At the HISS level, a V_O–F complex near the SiO2/4H-SiC(11-20) interface (0.6 Å from interface 1 on the amorphous SiO2 side) (remark: one site in one model; the same calculation in HSE06 missed its lab check) shows a (+1/-1) charge transition level above the VBM of 4H-SiC of 2.77 eV.